magnesium oxide (space group Fm-3m, #225), Sn at the Mg position, charge +1, spin 1/2, about Oh symmetry, nucleus: Mg with 6 O at 2.09 to 2.11 Å, 5.96 Å from the atom with the most spin, mean of 12 alike by PBEsol on HSE06 geometries (remark: this charge is never the stable one; the isotropic part lacks core polarization) -> ²⁵Mg Fermi contact term a_iso -1.12 MHz, axial component b of the ²⁵Mg hyperfine tensor (A_∥ = A_iso + 2b) -0.02 MHz